Formula & Functional & Remark & ΔE$_{el}$ for the reaction [eV] & Reaction Gibbs energy at 200 °C with all gaseous species at partial pressures of 1 bar [eV] & Reaction Gibbs energy at 300 °C with all gaseous species at partial pressures of 1 bar [eV] & Reaction Gibbs energy at 400 °C with all gaseous species at partial pressures of 1 bar [eV] \\
\hline
deposition of solid Mo from MoF$_{5}$ vapor and 5/3 equiv of gaseous SiH$_{3}$CH$_{3}$ with 5/3 SiF$_{3}$CH$_{3}$ and 5/2 H$_{2}$ as gaseous byproducts & r2SCAN+rVV10//rev-vdW-DF2 & this method missed its lab check, putting depositions too far uphill & -6.44 & -6.98 & -7.09 & -7.20 \\